| Crystal | Space group | Case | Functional | Lowest zone-centre optic mode frequency (negative when imaginary) [cm^-1] |
|---|---|---|---|---|
| ordered Cd0.5Hg0.5I2 | P-4m2 | - | vdW-DF | 13.12 |
| CsCl-type LiAg | Pm-3m | -2% uniaxial strain along [110] | vdW-DF-C09 | 332.0 |